Computed values

| compound | symmetry | system | functional | remark | log10 of the vacancies per host atom needed to trap half of the Cl (100 °C) | log10 of the vacancies per host atom needed to trap half of the Cl (400 °C) | log10 of the vacancies per host atom needed to trap half of the Cl (800 °C) |
|---|---|---|---|---|---|---|---|
| dititanium nitride | P42/mnm | Cl bound to the Ti vacancy | PBEsol on rescaled r2SCAN geometries | not checked against measurements; the lowest interstitial has a host atom off its site, which may take a high barrier to reach; in the undisturbed crystal it would dissolve less, bind to vacancies more strongly and perhaps move faster | -32.9 | -18.3 | -11.6 |
| Ni2Al3 | P-3m1 | Cl bound to the Ni vacancy | RPBE on rescaled r2SCAN geometries | not checked against measurements; the lowest interstitial has a host atom off its site, which may take a high barrier to reach; in the undisturbed crystal it would dissolve less, bind to vacancies much more strongly and perhaps move faster | -17.1 | -9.3 | -5.7 |
| titanium | P63/mmc | Cl at a vacancy trap site | r2SCAN+rVV10 on rescaled r2SCAN geometries | not checked against measurements | -16.9 | -9.9 | -6.6 |
| tungsten carbide | P-6m2 | Cl bound to the C vacancy | PBEsol on rescaled r2SCAN geometries | not checked against measurements; the small cell strains the interstitial, raising its energy | -104.4 | -57.6 | -35.9 |